Calculated properties

PBEsol predicts that a (100)-oriented surface of Co2NiSi6 in Immm, no. 71 (film thickness 7.5 Å) has an average DOS within approximately ±0.2 eV of the Fermi level of 0.514 states/eV per atom.